ordered Cd0.75Zn0.25S0.75Se0.25 (Cm, #8), (010) face, 8.1 Å film
functional: DFT (r2SCAN)
electron affinity: 3.97 eV